First-principles data

| Formula | Symmetry | Case | Theory | Remark | Result |
|---|---|---|---|---|---|
| gaseous Fe(O2CH) | - | name: (formato)iron | ωB97M-V//ωB97X-D3(BJ) | a ground state's spin is unsure | Fe 4s share of the orbital emptied by vertical ionization 76 %; O 2p share of the orbital emptied by vertical ionization 8 %; share of the orbital emptied by vertical ionization that lies outside the free atoms' occupied shells 13 %; root-mean-square radius of the orbital emptied by vertical ionization 1.8 Å |
| hydroxylated monoclinic HfO$_{2}$ (-111) facet with 2.3 terminal OH and 2.3 μ-OH groups per nm² | - | C atom (bonded to 4 F) of intact adsorbed CF4, 0.76 nm⁻² coverage | r2SCAN ΔSCF on r2SCAN+rVV10 geometries | not checked against measurements | initial-state part of the C 1s shift (relative to C bonded to 4 F in gaseous CF4) 0.59 eV |
| amorphous Al$_{2}$O$_{3}$ with 7.2×10¹⁴ OH/cm² | - | reaction O-[C3H9Si]* + MoO2Cl2 → O-MoOCl2(O[C3H9Si])* at a full inhibitor layer of (dimethylamino)trimethylsilane (bound by SiMe3(NMe2) + H* → SiC3H9* + C2H7N; 2.7 per nm²), surface cell area 1.11 nm², p = 10 Pa | transition-state theory on ωB97M-V//r2SCAN+rVV10 | not checked against measurements; one patch of a glass that a learned potential made; the product can fall back, so it assumes a further step that takes 1 s; the slab has a lower form; with estimated vibrations | log10 of the net rate per site in s⁻¹, ignoring competing reactions (250 °C) -6.5; log10 of the net rate per site in s⁻¹, ignoring competing reactions (400 °C) -5.4; log10 of the net rate per site in s⁻¹, ignoring competing reactions (550 °C) -6.6 |
| freestanding (111)-oriented monoclinic ZrO$_{2}$ (P21/c) thin film with a thickness of 4 cation layers | - | pristine surface | r2SCAN+rVV10 | not checked against measurements | mean bond length of O bound to 2 cations (at the surface) 2.01 Å; mean Bader charge of O bound to 2 cations (at the surface) -1.26 e; mean bond length of O bound to 3 cations (at the surface) 2.16 Å; mean Bader charge of O bound to 3 cations (at the surface) -1.34 e; mean bond length of O bound to 4 cations (at the surface) 2.22 Å; mean Bader charge of O bound to 4 cations (at the surface) -1.35 e |
| otherwise hydrogen-terminated Si(110) surface | - | reaction Si2Cl6(g) → Si2Cl5* + Cl* (dissociative adsorption) at two bonded surface atoms (bare Si and bare Si), computational cell spanning 1.25 nm^2 | r2SCAN+rVV10 | its k-points omit Γ, so the gap may be too wide | highest occupied level of the slab (before the step, relative to vacuum) -5.14 eV; lowest unoccupied level of the slab (before the step, relative to vacuum) -4.16 eV |
| wurtzite GaN | P6$_{3}$mc | $\mathrm{Si_{Ga}}$ defect, net charge +1 e | HSE06 | - | distance from Si to N (the 4 nearest N) 1.79 Å; stretching force constant between Si and N (the 4 nearest N) 11.1 eV/Å² |
| gaseous NiCl2(AsH3) | - | name: (arsine)dichloronickel | r2SCAN-D4//ωB97X-D3(BJ) | the singlet is spin-contaminated, so the true gap may differ much | electronic energy of the singlet relative to the triplet 0.31 eV |
| CdTe | F-43m | interstitial Cl at the core of the 30° Shockley partial dislocation with Cd core atoms, Burgers vector 1/6⟨112⟩, line along ⟨110⟩, glide plane (111), core structure: glide set, unreconstructed, one defect per 18.5 Å of line | r2SCAN | this method missed its lab check in Si; includes the potential of a charged line, which depends on the cell | binding energy to the dislocation (positive if they attract, Fermi level 0.36 eV above the valence band) 1.35 eV; binding energy to the dislocation (positive if they attract, Fermi level 1.12 eV above the valence band) 1.45 eV |
| gas-phase ion-pair formation e⁻ + SiF3(dmae) → SiF3⁻ + dmae⁺ (rearranged) + e⁻ | - | dmae: 2-dimethylaminoethoxo | r2SCAN-D4//ωB97X-D3(BJ) | not checked against measurements | thermochemical threshold energy at 0 K 8.15 eV |
| amorphous InGaZnO$_{4}$ | - | In atom (bonded to 5 O; 3.15 Å from the defect) at interstitial H (charge +1; as a hydroxyl; nearest metals Ga at 2.5 Å, In at 2.7 Å, In at 2.8 Å, Ga at 3.1 Å and In at 3.1 Å) | r2SCAN | not checked against measurements; a learned potential made the glass; without the cell's charged background, about 0.2 eV higher per unit of positive charge; with the core hole its sign may differ | initial-state In 1s binding-energy shift (relative to its element's mean in the defect-free film) -0.12 eV; initial-state In 1s binding-energy shift (relative to the same atom without the defect) 0.08 eV |
| anatase-type TiO$_{2}$ with Ti-site co-doping by 1 Ga and 1 Ta per 16 formula units | - | stress-free, lowest-energy arrangement identified | LDA | the same calculation in r2SCAN+rVV10 missed its lab check; these methods wrongly put other TiO2 phases below rutile | energy relative to the rutile phase -16.1 meV per formula unit |
| amorphous Ga$_{2}$O$_{3}$ | - | Ga atom (neighbours O at 1.81, 1.86, 1.93 and 1.98 Å; nearest metal Ga at 2.94 Å; 4.92 Å from the defect) at an O vacancy (charge +1; the missing O was bonded to 3 Ga; nearest metals Ga at 1.8 Å, Ga at 1.8 Å, Ga at 1.9 Å, Ga at 3.4 Å and Ga at 3.5 Å) | r2SCAN | a learned potential made the glass; this form is never the stable one in HSE06 | net s spin on the atom (in its PAW sphere) 0.002 electrons; net p spin on the atom (in its PAW sphere) 0.002 electrons; net d spin on the atom (in its PAW sphere) 0.001 electrons |
| gas-phase dissociation InH2(OSiMe3)⁻ → InH2⁻ + OSiMe3 | - | - | ωB97M-V//ωB97X-D3(BJ) | not checked against measurements | dissociation energy at 0 K 3.63 eV |
| a single Cu adatom on one layer of pseudomorphic Pd on W(110) | - | - | r2SCAN+rVV10 | the added element's arrangement is assumed | distance to the nearest Pd atom (at its lowest site) 2.46 Å; height above the clean surface's outermost atom (at its lowest site) 1.76 Å; Bader charge (at its lowest site) 0.06 e; magnitude of its Hirshfeld spin moment (at its lowest site) 0.00 μB |
| amorphous Si$_{3}$N$_{4}$ with 4.3 NH$_{2}$ and 4.3 NH per 100 Å² of surface | - | reaction [C2H3O2]* + HfCp(OMe)3 → OMe* + [C2H3O2]Hf(C5H5)(OMe)2 (HfCp(OMe)3 = (cyclopentadienyl)trimethoxohafnium) at a full inhibitor layer of acetic acid (bound by AcOH + NH2* → C2H3O2* + NH3; 4.3 per nm²), 1.16 nm² periodic slab model | ωB97M-V//r2SCAN+rVV10 | not checked against measurements; its edge-sharing tetrahedra may be unusually reactive; one patch of a glass that a learned potential made; the slab has a lower form | reaction energy (from the separated reactants to the separated products) -0.36 eV |
| AlN(0001) with 0.75 ML NH$_{2}$ and 0.25 ML NH$_{3}$ on the top-layer Al sites | - | etch step *Al + *NH2 + HCl(g) → *Al-Cl + NH3(g) (HCl turning NH2 into NH3), lateral cell size: 1.00 nm² | HSE06-D3(BJ)//r2SCAN+rVV10 | not checked against measurements; a higher saddle may lie on the way; a lower path may exist; the polar slab has an unscreened field; the saddle covers only a later part of the step; the saddle may be that of another motion | activation barrier (from the start of the path) 1.32 eV; transition-state energy (relative to the separated reactants) 0.32 eV |
| rupture of the Hf–O linkage of HfF$_{3}$–OSi(OH)$_{3}$ (a molecular model of hafnium silicate) on reaction with HF in water | - | extra explicit waters: 3, etchant: 1 M, path: new group binds to the metal first | ωB97M-V/SMD//B3LYP-D4 | this method missed its lab check; includes the metal's uptake of water; the metal may hold too few waters; forms with a further bridge, which can be much lower, were left out | electronic energy of the reactant complex relative to the separated reactants -142.4 kJ/mol; electronic energy of the first transition state relative to the separated reactants (Hf-F forms) -108.2 kJ/mol; electronic energy of the first intermediate relative to the separated reactants (with the bond whole and a new group other than water on the metal) -103.7 kJ/mol; electronic energy of the second transition state relative to the separated reactants (H transfer) -104.0 kJ/mol; electronic energy of the second intermediate relative to the separated reactants (with the bond whole and a new group other than water on the metal) -156.1 kJ/mol; electronic energy of the third transition state relative to the separated reactants (H transfer) -148.5 kJ/mol |
| bare RuAl(110) following sulfur adsorption, 8.0 × 10¹⁴ cm⁻² S added | - | reaction H2S(g) → S(surface) + H2(g), in-plane supercell area: 1.00 nm2 | rev-vdW-DF2//r2SCAN+rVV10 | r2SCAN+rVV10 missed its lab check; r2SCAN+rVV10's magnetism here may be an artefact | mean reaction energy (from zero up to this coverage) -1.93 eV |
| gas-phase reaction Al(N(CH3)2)2(Me-amd) → AlH(N(CH3)2)(Me-amd) + CH3NCH2 | - | Me-amd: N,N'-dimethylacetamidinate | r2SCAN+rVV10//PBE0-D3(BJ) | the same calculation in ωB97M-V missed its lab check on main-group barriers | activation enthalpy at 298 K (one step) 194.9 kJ/mol |
| clean TiN (100) facet | - | reaction [CH3O]* + RuCp2 → C5H5* + [CH3O]Ru(C5H5)* (RuCp2 = bis(cyclopentadienyl)ruthenium) at a full inhibitor layer of trimethoxy(propyl)silane (bound by Si(nPr)(OMe)3 → SiC5H13O2* + CH3O*; 1.7 per nm²), less one molecule per cell,, surface cell area 1.78 nm², p = 10 Pa | transition-state theory on optB88-vdW//r2SCAN+rVV10 | not checked against measurements; from a constrained structure, not a true saddle; the constraint may raise the top; with estimated vibrations | log10 of the rate constant of the reaction from the adsorbed state in s⁻¹ (250 °C) -21.6 |
| MoO⁺ + Cl + 2e⁻ channel in electron ionization of gaseous MoOCl | - | - | ωB97M-V//ωB97X-D3(BJ) | not checked against measurements; a ground state's spin is unsure | thermochemical threshold energy at 0 K 12.27 eV |
| reaction NH$_{2}$* + O* → NH* + OH* on Ni-terminated δ-Ni$_{2}$Si(100) (axes b < a < c) | - | - | harmonic transition-state theory on r2SCAN+rVV10//rev-vdW-DF2 | the same calculation in rev-vdW-DF2 missed its lab check on barriers | log10 of the backward rate constant in s⁻¹ (300 °C, per site at unit coverages) 10.9 |
| amorphous SiO$_{2}$ with 4.1×10¹⁴ OH/cm² | - | reaction [C11H19O2]* + RuO4 → [C11H19O2]O2RuO2* at a full inhibitor layer of 2,2,6,6-tetramethyl-3,5-heptanedione (enol) (bound by Hthd + OH* → C11H19O2* + H2O; 1.4 per nm²), less one molecule per cell,, 1.45 nm² periodic slab model | optB88-vdW//r2SCAN+rVV10 | not checked against measurements; an unconfirmed saddle; one patch of a glass that a learned potential made; the slab has a lower form | transition-state energy (relative to the separated reactants) -0.21 eV; activation barrier (from the adsorbed state) 0.43 eV |
| Si substituting for one Pt atom at a depth of 1.0 Å in Si-terminated PtSi(011) | - | b < a < c setting, Si relaxes off-site | rev-vdW-DF2 | - | height of Si above the clean surface's top atoms -0.10 Å; displacement of Si from the lattice site 1.10 Å; distance from Si to the nearest Pt 2.43 Å; distance from Si to the nearest Si 2.51 Å; Bader charge of Si 0.52 e; largest displacement of a host atom 0.49 Å |
| gas-phase dissociation AlMe3(OMe2)⁺ → AlMe2(OMe2) + CH3⁺ | - | - | ωB97M-V//ωB97X-D3(BJ) | not checked against measurements | dissociation energy at 0 K 5.72 eV |
| amorphous indium zinc oxide with an atomic In:Zn ratio of 1:2 | - | O atom (bonded to 2 In and 2 Zn; 2.62 Å from the defect) at interstitial H (charge -1; as a hydroxyl; nearest metals Zn at 2.5 Å, Zn at 2.5 Å, Zn at 2.6 Å, Zn at 2.6 Å and In at 2.7 Å) | HSE06 on r2SCAN geometries | such values missed their lab check; a learned potential made the glass; it may ionize in a larger cell; metals trap two of the electrons, and in HSE06 such forms are almost never as stable as charge +1; the sign means little, as η is near 1 | quadrupole coupling C_Q of ¹⁷O 1.56 MHz |
| complex formation step Cu(H$_{2}$O)$_{6}$²⁺ + I⁻ ⇄ CuI(H$_{2}$O)$_{4}$⁺ + 2 H$_{2}$O in aqueous medium | - | - | r2SCAN-D4/SMD//B3LYP-D4 with 12 explicit outer waters | the same calculation in ωB97M-V/SMD missed its lab check; the method's mean absolute error on like measurements is 1.9 log units | log10 of the binding constant at 25 °C 3.0 |
| pre-reaction adduct of MoO$_{2}$Br$_{2}$ and SiH(NH$_{2}$)$_{3}$ on the gas-phase pathway to MoH(O)(OSi(NH$_{2}$)$_{3}$)Br$_{2}$ | - | singlet; second reactant: a molecular model of a hydride on nitride; surface modeled: silicon nitride | ωB97X-D3(BJ) | - | Si-H distance (bond that the reaction breaks) 1.48 Å; Si-H Mayer bond order (bond that the reaction breaks) 0.97; Mo-H distance (bond that the reaction forms) 3.68 Å; Mo-H Mayer bond order (bond that the reaction forms) 0.00; Si-O distance (bond that the reaction forms) 3.08 Å; Si-O Mayer bond order (bond that the reaction forms) 0.00 |
| gaseous SnClBr | - | name: bromochlorotin | ωB97M-V//ωB97X-D3(BJ) | - | Sn 5p share of the extra electron's orbital in the relaxed anion 87 %; Br 4p share of the extra electron's orbital in the relaxed anion 6 %; Cl 3p share of the extra electron's orbital in the relaxed anion 5 %; root-mean-square radius of the extra electron's orbital in the relaxed anion 2.1 Å |
| amorphous multicomponent oxide with In, Ga and Zn cations in a mole ratio of 2:1:3 | - | O vacancy (charge +1; the missing O was bonded to 2 In and 1 Zn; nearest metals In at 2.1 Å, In at 2.3 Å, Zn at 2.3 Å, In at 3.0 Å and In at 3.2 Å) | LAK on r2SCAN geometries | not checked against measurements; a learned potential made the glass; this form is never the stable one in HSE06 | standard deviation of the whole ESR pattern from In, Ga and H hyperfine splittings 343.7 mT; standard deviation of the whole ESR pattern from In, Ga and H hyperfine splittings (without the nucleus that adds most) 15.8 mT; participation ratio of the spin (as a share of a cell of about 160 atoms) 0.048 |
| Si vacancy with added 2 H near the interface of Si3N4 on Si(001) | - | d$_{int}$ = 3.8 Å (in Si, from interface #1) | HSE06 | one site in one model | net spin moment (charge state 0) 0.00 μB |
| gaseous WClBr | - | name: bromochlorotungsten | CCSD(T)//ωB97X-D3(BJ) | not checked against measurements; a ground state's spin is unsure; the ion may have a lower form | adiabatic electron affinity 1.97 eV; anion vertical detachment energy 2.18 eV |